Sr2EuAsCl3 (P4/mmm) was studied in r²SCAN+rVV10 shifted to the HSE06 gap, where its long-wavelength limit of the optical refractive index n_∞ equals 2.05, its ε_∞ equals 4.21, its index of refraction at 589 nm equals 2.31, its optical anisotropy Δn in the long-wavelength limit equals 0.103, its birefringence at 589 nm equals 0.219 and its direct-transition absorption onset at α = 1 × 10⁴ cm⁻¹ equals 1.87 eV.